Simulation summary

At the transition-state theory on rev-vdW-DF2//r²SCAN+rVV10 level, the reaction [C2H3O2]* + Ru(EtCp)2 → EtCp* + [C2H3O2]Ru(EtCp)* (Ru(EtCp)2 = bis(ethylcyclopentadienyl)ruthenium) at a full inhibitor layer of acetic acid (bound by AcOH → C2H3O2* + ½ H2; 7.4 per nm²) on bare tungsten(110) (1.48 nm² periodic slab, gas held at 10 Pa) (remark: not checked against measurements; from a constrained structure, not a true saddle; with estimated vibrations) shows a common logarithm of the forward reaction rate coefficient (per second, from the adsorbed state) at 250 °C of -78.4.